Within r2SCAN, Li2ZrN2 (P-3m1) is found to have a density-of-states mass of the electrons of 2.80 mₑ, an electron mass in the lightest direction of 0.58 mₑ, an electron mass in the heaviest direction of 5.12 mₑ, an electrons' distance to the next band at their edge of 3.15 eV, a density-of-states mass of the holes of 1.41 mₑ and a hole mass in the lightest direction of 0.44 mₑ.